Calculations on the Co(0001)/ZrO2(101) (tetragonal zirconia type) interface with r2SCAN+rVV10 (remark: this method failed a lab check: a work of adhesion's change between two substrates) yield a work of separation of 1.34 J/m2, a W_adh (upper limit 2 × metal surface energy) of 1.34 J/m2 and a Young's contact angle of 118 deg. Experiment gives Co on ZrO2 a work of adhesion of 0.95 J/m² (liquid metal).
With r2SCAN+rVV10, we obtain for R-3m Ba3V2O8(01-12) with a Fm-3m TaN(100) overlayer (remark: this method failed a lab check: work of separation) a work of separation of 1.04 J/m2.
Calculations on Pt(001) on Mg2SiO4(100) (olivine structure) with r2SCAN+rVV10 (remark: this method failed a lab check: a work of adhesion's change between two substrates) yield a work of separation of 1.08 J/m2, a W_adh (upper limit 2 × metal surface energy) of 1.08 J/m2 and a Young's contact angle of 125 deg.
With r2SCAN+rVV10, we obtain for Pm-3m YMg(100) on P4/nmm BiOI(001) (remark: this method failed a lab check: work of separation) a work of separation of 1.44 J/m2.
Calculations on Pm-3m AuZn(100) on P4/nmm BaHCl(001) with r2SCAN+rVV10 (remark: this method failed a lab check: work of separation) yield a work of separation of 0.52 J/m2.
With r2SCAN+rVV10, we obtain for R-3m RbTmO2(10-14) with a Cmcm BaCu4S3(010) overlayer a work of separation of 0.75 J/m2, a shortest distance across the interface of 2.47 Å and an interface dipole potential of 0.24 eV.
With r2SCAN+rVV10, we obtain for Pm-3m LaSn3(100) with a Pm-3m TiTc(100) overlayer a work of separation of 3.74 J/m2, a shortest distance across the interface of 2.68 Å and a work function difference (film minus the substrate) of -0.10 eV.
Calculations on P3121 Te(10-10) with a P42/mnm TaO2(110) overlayer with r2SCAN+rVV10 (remark: this method failed a lab check: work of separation) yield a work of separation of 0.86 J/m2.
With r2SCAN+rVV10, we obtain for TiAl(101) on NaF(001) (rock salt structure) (remark: this method failed a lab check: a work of adhesion's change between two substrates) a work of separation of 0.47 J/m2, a W_adh (upper limit 2 × metal surface energy) of 0.47 J/m2 and a Young's contact angle of 140 deg.
With r2SCAN+rVV10, we obtain for P63/mmc WS2(0001) with an Immm K2PtS2(011) overlayer a work of separation of 0.38 J/m2, a shortest distance across the interface of 3.22 Å and an interface dipole potential of -1.19 eV.
Calculations on R-3m CdCN2(01-12) with a P21/c La2Si2O7(001) overlayer with r2SCAN+rVV10 yield a work of separation of 0.81 J/m2, a shortest distance across the interface of 2.18 Å and an interface dipole potential of 0.30 eV.
With r2SCAN+rVV10, we obtain for Ni(111) on Zr-ended CaZrO3(010) (orthorhombic perovskite structure) (remark: this method failed a lab check: a work of adhesion's change between two substrates) a work of separation of 1.63 J/m2, a W_adh (upper limit 2 × metal surface energy) of 1.63 J/m2 and a Young's contact angle of 110 deg.